Calculated properties

| crystal | symmetry | system | theory | remark | result |
|---|---|---|---|---|---|
| the aqueous cleavage of the Si-H bond of Si(OH)F2-H by OH⁻ | - | 3 further explicit waters, etchant at 1 mol/L, associative path | ωB97M-V/SMD//B3LYP-D4 | this method missed its lab check | G(reactant complex) − G(separated reactants) at 25 °C -37.2 kJ/mol; Gibbs energy change at 25 °C on going from the separated reactants to transition state 1 (Si-O formation accompanied by 2 H transfers) 17.3 kJ/mol; Gibbs free energy of the first intermediate (adduct) relative to the separated reactants at 25 °C -55.5 kJ/mol; Gibbs free energy of TS2 (Si–H bond cleavage) relative to the separated reactants at 25 °C 18.6 kJ/mol; ΔG of the second intermediate vs. separated reactants (bond broken, new group bound to the center, 25 °C) 4.9 kJ/mol; free energy at 25 °C of the third activated complex (2 hydrogen transfers) with the separated reactants taken as zero 11.2 kJ/mol |
| a-WO3 with 4.1 OH/nm² (W native oxide model) | - | reaction O-[C5H13O2Si]* + Hf(NMe2)4 → O-Hf(NMe2)3* + [C5H13O2Si]NMe2 (Hf(NMe2)4 = tetrakis(dimethylamido)hafnium) at a full inhibitor layer of trimethoxy(propyl)silane (bound by Si(nPr)(OMe)3 + H* → SiC5H13O2* + CH4O; 2.0 per nm²), simulation cell cross-section 1.46 nm² | optB88-vdW//r2SCAN+rVV10 | not checked against measurements; one patch of a glass that a learned potential made | reaction energy between isolated reactants and isolated products -0.26 eV |
| aqueous cleavage of the Si-Si bond of Si(AsH2)(SiH3)(OH)-SiH3 (a cluster model of silicon with arsenic) by water | - | 3 additional explicit water molecules, pure water, associative pathway, not the lowest one found | ωB97M-V/C-PCM//B3LYP-D4 | this method missed its lab check | Gibbs free energy of activation ΔG‡ at 25 °C for the greatest climb from the reactants or any previously reached minimum 119.4 kJ/mol |
| gas-phase ligand-exchange reaction Nb(CH3O)5 + SiH2Cl2 → Nb(CH3O)4Cl + SiH2ClOCH3 | - | - | r2SCAN-D4//ωB97X-D3(BJ) | not checked against measurements; a lower saddle may exist | singlet TS enthalpy at 298 K with respect to the isolated reactants (step 2 of 2) -35.5 kJ/mol |
| SiFI(ads) → SiF(ads) + I(ads) on Si-terminated Mo3Si(110) | - | - | optB88-vdW//rev-vdW-DF2 | not checked against measurements | ΔE_rxn (species adsorbed separately) -0.03 eV |
| SiHF(ads) → SiF(ads) + H(ads) on Si-terminated NbSi2(10-12) | - | - | harmonic transition-state theory on r2SCAN+rVV10//rev-vdW-DF2 | the same calculation in rev-vdW-DF2 missed its lab check on barriers | 300 °C reverse rate constant per site at unit coverages, log10(k/s⁻¹) 8.7 |
| amorphous InGaZnO_x (In/Ga/Zn molar ratio 2/1/2) | - | O atom (bonded to 1 In and 3 Zn at 1.99 to 2.20 Å), defect-free quenched configuration #1 | r2SCAN | such values missed their lab check; a learned potential made the glass | ¹⁷O quadrupolar coupling constant C_Q -1.45 MHz; asymmetry η_Q of the quadrupole coupling tensor 0.42 |
| alpha-quartz SiO2 | - | F_i–H_i, charge -1, spin 1/2, about C1 symmetry, nucleus: F with 1 Si at 1.70 Å, part of the defect, 2.55 Å from the atom with the most spin | HSE06 | this charge is never the stable one; in a test radical the isotropic part was over 25% off the all-electron value | principal value of A(¹⁹F) with the smallest magnitude -10.9 MHz; intermediate-magnitude principal value of the ¹⁹F hyperfine tensor -11.6 MHz; largest-magnitude ¹⁹F HFC tensor principal component 53.0 MHz; core-electron contribution A_1c to the ¹⁹F Fermi contact term -12.2 MHz |
| electron-induced heterolysis RhCl(NH2) → RhCl⁺ + NH2⁻ in the gas phase | - | - | B2GP-PLYP-D3(BJ)//ωB97X-D3(BJ) | not checked against measurements; a ground state's spin is unsure | thermochemical threshold E_th(0 K) 10.85 eV |
| diamond cubic Si | #227 | F diffusing interstitially, path: the lowest for long-range travel, charge -1 | HSE06 | the same calculation in r2SCAN missed its lab check | lowest principal value of the elastic dipole difference, saddle point minus orientation-averaged ground state (positive = expansive) -6.6 eV; intermediate principal value of the saddle-point elastic dipole tensor relative to the orientation-averaged ground state (positive = expansive) 3.9 eV; max. principal value of the migration dipole tensor, transition state minus orientational average of the ground state (> 0 for expansion) 3.9 eV |
| polar orthorhombic ZrO2 | - | Re_Zr | DD-RSH-CAM | - | d_NN(Re–O) at q = +3 1.72 angstrom; distance of the Re atom from the lattice site, charge +3 0.27 angstrom; d_NN(Re–O) at q = +1 1.93 angstrom; distance of the Re atom from the lattice site, charge +1 0.06 angstrom; d_NN(Re–O) at q = 0 1.98 angstrom; distance of the Re atom from the lattice site, charge 0 0.29 angstrom |
| second intermediate in the aqueous cleavage of the Si-N bond of SiF3-N(SiH3)2 (a cluster model of silicon nitride) by HO2⁻ (keeping its O-O bond) | - | 3 further explicit waters, etchant at 1 mol/L, associative path; at this point: adduct | B3LYP-D4/C-PCM | - | distance between the central Si and the leaving N 1.802 angstrom |
| gas-phase dissociative electron attachment e⁻ + GaMe2(O2CH) → GaMe2⁻ + O2CH | - | - | ωB97M-V//ωB97X-D3(BJ) | not checked against measurements | thermochemical threshold E_th(0 K) 4.14 eV |
| wurtzite AlN co-doped with Mg (16.7% of cation sites) and Zr (16.7% of cation sites) | - | (0001) film, biaxial strain ε = +2%, one quasi-random cation arrangement in an Al32Mg8Zr8N48 cell | HSE06 on r2SCAN+rVV10 geometries | this method missed its lab check | calculated E_gap (counting any defect levels) 3.0 eV |
| two-atom system of uncharged F and Lu in free space | - | lowest-lying state found, unrestricted orbitals | scalar-relativistic MP2 | unlike r2SCAN's | net number of unpaired electrons at 0.45 Å 2; net number of unpaired electrons at 0.5 Å 2; net number of unpaired electrons at 0.6 Å 2; net number of unpaired electrons at 0.7 Å 2 |
| the gas-phase reaction Si(OCH3)3(CH2CH2CH3) + Si(CH3)(OSiH3)3 → Si(CH3)(OCH3)2(CH2CH2CH3) + Si(OCH3)(OSiH3)3 | - | second reactant: a molecular model of a methyl; surface modeled: a low-k organosilicate | r2SCAN-D4//ωB97X-D3(BJ) | not checked against measurements | 298 K activation enthalpy for the singlet channel measured from the separated-reactant asymptote 198.4 kJ/mol |
| monoclinic (P21/c) ZrO2 with Sm on 12.5% of the cation sites and compensating vacancies on 3.12% of the O sites | - | stress-free, one quasi-random Zr28Sm4O62 cell | r2SCAN+rVV10 | not checked against measurements | shortest cell edge in the pseudocubic setting 5.189 angstrom; intermediate edge length of the pseudocubic cell 5.257 angstrom; pseudocubic long-axis length 5.338 angstrom |
| Si vacancy on Ni/Si-terminated δ-Ni2Si(001) | - | lowest-energy termination, no surface reconstruction | r2SCAN | not checked against measurements; its lowest form is Si vacancy plus Ni vacancy plus Ni adatom; a lower path may exist; a lower form of the defect may exist; may not be converged with the cell's size; this ideal face wouldn't be stable in equilibrium | Vineyard hopping prefactor ν across [010] 11 THz; imaginary frequency of the transition state across [010] (absolute value) 2.2 THz |
| rock-salt TiC | Fm-3m | Mn on Ti's site | r2SCAN | not checked against measurements | one third of the trace of the isotropic elastic dipole tensor, Tr(P)/3 (positive if the defect expands the lattice) -4.3 eV |
| CH3CHCHC adsorbed on Mo(110) | - | - | rev-vdW-DF2 | - | q_ads (Bader) -1.22 e; ΔΦ (after minus before adsorption) at one adsorbate per 1.12 nm² -0.47 eV; highest unscaled harmonic adsorbate frequency ω_max 3016 cm-1 |
| gas-phase dissociation ScCl2(NEtMe) → ScCl(NEtMe) + Cl | - | - | r2SCAN-D4//ωB97X-D3(BJ) | not checked against measurements | BDE at 0 K 5.32 eV |
| zinc sulfide ZnS | #216 | coherent twin boundary with (111) as the twin plane, rotational twin, p-type, carrier concentration 10×10^20 cm^-3 | r2SCAN | not checked against measurements | planar fault energy 6.8 mJ/m² |
| reaction Rh(EtCp)* → Rh(cyclo[C(CHCH3)CHCHCHCH])* + H* on Rh(211) | - | - | harmonic transition-state theory on optB88-vdW//rev-vdW-DF2 | the same calculation in rev-vdW-DF2 missed its lab check on barriers | log₁₀ of the forward rate constant k_f (s⁻¹) at 200 °C 7.4; log₁₀ of the forward rate constant k_f (s⁻¹) at 300 °C 8.3; log₁₀ of the forward rate constant k_f (s⁻¹) at 400 °C 9.1; 300 °C reverse rate constant per site at unit coverages, log10(k/s⁻¹) 5.2 |
| In2O3 in the amorphous state | - | In atom (bonded to 5 O; 3.13 Å from the defect) at an O vacancy (charge 0; the missing O was bonded to 3 In; nearest metals In at 1.9 Å, In at 2.4 Å, In at 3.1 Å, In at 3.7 Å and In at 3.8 Å) | LAK on r2SCAN geometries | such values missed their lab check, which had only other elements; a learned potential made the glass; the structure isn't a minimum in HSE06; it may ionize in a larger cell; includes a lasting rearrangement of the glass | QCC C_Q for In-115 322 MHz |
| monoclinic HfO2 | P21/c | B on Hf's site, charge +1, spin 1, about C1 symmetry, nucleus: O with 3 Hf at 2.08 to 2.18 Å and 1 O at 2.19 Å, 4.69 Å from the atom with the most spin | DD-PBE0 on HSE06 geometries | a lower, rearranged state exists | a_iso(¹⁷O) -27.2 MHz; b(¹⁷O) in A∥ = a + 2b -25.5 MHz; ¹⁷O quadrupole coupling constant -5.58 MHz; atomic spin population (Voronoi partitioning) 0.314 electrons |
| polar orthorhombic (Pca21) Hf0.5Zr0.5O2 with Si on 3.12% of the cation sites and uncompensated vacancies on 1.56% of the O sites | - | stress-free, one quasi-random Zr16Hf15SiO63 cell, uniform polarization reversal with the polar and spacer layers swapping roles | PBEsol | the same calculation in r2SCAN+rVV10 missed its lab check; real films switch at far lower fields | forward-switching intrinsic E_c, from the steepest gradient of the energy–polarization path 15.6 MV/cm; E_c,int from the path's maximum slope, backward direction 18.1 MV/cm |
| amorphous In-Zn oxide (In:Zn = 1:3) | - | In atom (bonded to 6 O at 2.11 to 2.40 Å), defect-free, quenched sample 2 | HSE06 on r2SCAN geometries | such values missed their lab check, which had only other elements; a learned potential made the glass | QCC C_Q for In-115 -210 MHz |
| 4H-SiC | - | N_C–F_i, energetically preferred configuration in each charge state | HSE06 | the pair may not be bound; its two charges lie on unlike sites or axes; not checked against measurements | ε(+2/0) − E_VBM at ΔV/V = -1.5% (hydrostatic) 0.394 eV; ε(+2/0) − E_VBM at ΔV/V = +1.5% (hydrostatic) 0.423 eV; Fermi level above E_V at which the stable charge state changes between +2 and 0, with -2% biaxial strain in the (001) plane 0.470 eV; Fermi level above E_V at which the stable charge state changes between +2 and 0, with +2% biaxial strain in the (001) plane 0.181 eV; ε(+2/0) − E_VBM for the lowest-energy orientation under [100] uniaxial stress at -1% strain 0.368 eV; ε(+2/0) − E_VBM for the lowest-energy orientation under [100] uniaxial stress at +1% strain 0.344 eV |
| hafnium zirconium oxide HfZrO4 | #7 | La_Zr, polar orthorhombic phase, Hf and Zr in alternate (001) planes, charge +2, spin 3/2, about C1 symmetry, nucleus: O with 2 Hf at 2.09 to 2.32 Å, 1 Zr at 2.26 Å and 1 O at 2.29 Å, 2.81 Å from the atom with the most spin | HSE06 | a lower, rearranged state exists; the ground state is unsure; the defect's images may have set the spin's place | site-projected net spin of p character (PAW sphere) 0.485 electrons |
| W (110), bare | - | (diisopropylamino)silane adsorbed on a full inhibitor layer of aniline (bound by aniline → C6H6N* + ½ H2; 2.0 per nm²), less one molecule per cell,, at a gas pressure of 10 Pa, in a 1.48 nm² simulation cell | transition-state theory on rev-vdW-DF2//r2SCAN+rVV10 | not checked against measurements; with estimated vibrations | lg θ_eq for molecular adsorption at 250 °C, with no reactions considered 0.0 |
| CH3NCH adsorbed on Co/Si-terminated CoSi(100) | - | - | rev-vdW-DF2 | this method missed its lab check | reaction energy to form it from the gases CH4, NH3 and H2 1.78 eV |
| an isolated pair of neutral Cl and Os atoms | - | lowest electronic state found, classical scattering by the repulsive part of the potential, by centre-of-mass energy | scalar-relativistic PBE0 | not checked against measurements | momentum transfer cross-section σ_mt at a collision energy of 100 eV 4.04 Å²; momentum transfer cross-section σ_mt at a collision energy of 300 eV 2.57 Å²; momentum transfer cross-section σ_mt at a collision energy of 1000 eV 1.40 Å²; momentum transfer cross-section σ_mt at a collision energy of 3000 eV 0.719 Å² |